Calculated properties

r²SCAN+rVV10 gives the reaction O-VO(OiPr)2* → O-VHO(OiPr)* + Me2C=O (β-hydride elimination; following O-H* + VO(OiPr)3 → O-VO(OiPr)2* + iPrOH; the grafted V is bonded to one O of the surface) on OH-terminated α-cristobalite SiO2(101), 4.9 single SiOH/nm² (1.63 nm² supercell) a bond distance of the new V-H bond in the product state of 1.62 Å.